Calculated properties

At the r2SCAN level, Ra5Al5Pb in P-6m2 shows a mean Bader charge (Ra) of 1.08 e, a mean Bader charge (Al) of -0.66 e and a mean Bader charge (Pb) of -2.11 e.
According to r2SCAN, YbC6 in P63/mmc has a mean Bader charge (Yb) of 1.38 e and a mean Bader charge (C) of -0.23 e.
According to r2SCAN, MnSc3Hf3N8 in R-3m has a mean Bader charge (Mn) of 1.59 e, a mean Bader charge (Sc) of 1.87 e, a mean Bader charge (Hf) of 2.31 e and a mean Bader charge (N) of -1.76 e.
According to r2SCAN+rVV10, Zn3AsAt3 in Pm has a mean Bader charge (Zn) of 0.61 e, a mean Bader charge (As) of -0.75 e and a mean Bader charge (At) of -0.37 e.
At the r2SCAN+rVV10 level, Mn2HfTe4 in C2/m shows a mean Bader charge (Mn) of 0.96 e, a mean Bader charge (Hf) of 1.79 e and a mean Bader charge (Te) of -0.93 e.
At the r2SCAN+rVV10 level, C14H14O2Se in P-1 shows a mean Bader charge (C) of 0.09 e, a mean Bader charge (H) of 0.06 e, a mean Bader charge (O) of -1.20 e and a mean Bader charge (Se) of 0.25 e.
At the r2SCAN level, Nb6Mo5Rh in Immm shows a mean Bader charge (Nb) of 0.70 e, a mean Bader charge (Mo) of -0.56 e and a mean Bader charge (Rh) of -1.40 e.
At the r2SCAN level, NbV4W5 in P4/mmm shows a mean Bader charge (Nb) of 0.62 e, a mean Bader charge (V) of 0.74 e and a mean Bader charge (W) of -0.72 e.
At the r2SCAN level, Y2Rh9B6 in P6/mmm shows a mean Bader charge (Y) of 1.86 e, a mean Bader charge (Rh) of -0.41 e and a mean Bader charge (B) of -0.01 e.
At the r2SCAN level, Y3PdGa12 in P4/mmm shows a mean Bader charge (Y) of 1.50 e, a mean Bader charge (Pd) of -0.62 e and a mean Bader charge (Ga) of -0.32 e.
At the r2SCAN level, Ba2UN3 in Cmme shows a mean Bader charge (Ba) of 1.38 e, a mean Bader charge (U) of 1.89 e and a mean Bader charge (N) of -1.55 e.
At the r2SCAN+rVV10 level, LiSrSb in Pnma shows a mean Bader charge (Li) of 0.86 e, a mean Bader charge (Sr) of 1.38 e and a mean Bader charge (Sb) of -2.24 e.
According to r2SCAN, Ni5AuGa4 in P4/mmm has a mean Bader charge (Ni) of -0.22 e, a mean Bader charge (Au) of -0.35 e and a mean Bader charge (Ga) of 0.36 e.
According to r2SCAN, BaGaGe in P-6m2 has a mean Bader charge (Ba) of 1.19 e, a mean Bader charge (Ga) of -0.29 e and a mean Bader charge (Ge) of -0.89 e.
At the r2SCAN level, Zr4RuPd in Cmmm shows a mean Bader charge (Zr) of 0.90 e, a mean Bader charge (Ru) of -1.76 e and a mean Bader charge (Pd) of -1.45 e.
According to r2SCAN+rVV10, LiSnAsF6 in P3 has a mean Bader charge (Li) of 0.92 e, a mean Bader charge (Sn) of 1.61 e, a mean Bader charge (As) of 2.07 e and a mean Bader charge (F) of -0.77 e.
According to r2SCAN, Pd12ZnBi3 in P4/mmm has a mean Bader charge (Pd) of -0.22 e, a mean Bader charge (Zn) of 0.53 e and a mean Bader charge (Bi) of 0.70 e.
At the r2SCAN level, SrAu5Sb2 in Immm shows a mean Bader charge (Sr) of 1.51 e, a mean Bader charge (Au) of -0.45 e and a mean Bader charge (Sb) of 0.36 e.
According to r2SCAN, Tb3MnB7 in Cmcm has a mean Bader charge (Tb) of 1.50 e, a mean Bader charge (Mn) of 0.65 e and a mean Bader charge (B) of -0.73 e.
According to r2SCAN, Ca6Au5Ga in Immm has a mean Bader charge (Ca) of 1.38 e, a mean Bader charge (Au) of -1.42 e and a mean Bader charge (Ga) of -1.15 e.
According to r2SCAN+rVV10, ordered Cs0.75K0.25Cl in Cmmm has a mean Bader charge (Cs) of 0.85 e, a mean Bader charge (K) of 0.87 e and a mean Bader charge (Cl) of -0.85 e.
At the r2SCAN+U level, FeBO3 (iron borate) in Pnma shows a mean Bader charge (Fe) of 2.00 e, a mean Bader charge (B) of 2.42 e and a mean Bader charge (O) of -1.48 e.
At the r2SCAN level, Ca2PdAg in Fm-3m shows a mean Bader charge (Ca) of 1.34 e, a mean Bader charge (Pd) of -1.55 e and a mean Bader charge (Ag) of -1.13 e.
At the r2SCAN+rVV10 level, K4Ce3BiSe8 in R-3m shows a mean Bader charge (K) of 0.80 e, a mean Bader charge (Ce) of 1.81 e, a mean Bader charge (Bi) of 1.20 e and a mean Bader charge (Se) of -1.23 e.
At the r2SCAN+rVV10 level, Rb2BaMgBi2 in Pmc21 shows a mean Bader charge (Rb) of 0.69 e, a mean Bader charge (Ba) of 1.24 e, a mean Bader charge (Mg) of 1.38 e and a mean Bader charge (Bi) of -2.00 e.
According to r2SCAN, CsAlF4 (cesium tetrafluoroaluminate) in I4/mcm has a mean Bader charge (Cs) of 0.93 e, a mean Bader charge (Al) of 2.64 e and a mean Bader charge (F) of -0.89 e.
At the r2SCAN+rVV10 level, C7H5N5 in P2_1/m shows a mean Bader charge (C) of 0.69 e, a mean Bader charge (H) of 0.11 e and a mean Bader charge (N) of -1.09 e.
At the r2SCAN level, YHf2Zn9 in R-3m shows a mean Bader charge (Y) of 1.60 e, a mean Bader charge (Hf) of 1.18 e and a mean Bader charge (Zn) of -0.44 e.
At the r2SCAN+rVV10 level, CsAgZrSe2S in P2_1/m shows a mean Bader charge (Cs) of 0.80 e, a mean Bader charge (Ag) of 0.25 e, a mean Bader charge (Zr) of 2.07 e, a mean Bader charge (Se) of -1.08 e and a mean Bader charge (S) of -0.97 e.
At the r2SCAN+rVV10 level, Sr2CaAg3Bi4 in P-4m2 shows a mean Bader charge (Sr) of 1.45 e, a mean Bader charge (Ca) of 1.34 e, a mean Bader charge (Ag) of -0.37 e and a mean Bader charge (Bi) of -0.78 e.
According to r2SCAN, Cu5Zn2 in C2/c has a mean Bader charge (Cu) of -0.08 e and a mean Bader charge (Zn) of 0.19 e.
According to r2SCAN+rVV10, orthorhombic BaI2 in Pnma has a mean Bader charge (Ba) of 1.52 e and a mean Bader charge (I) of -0.76 e.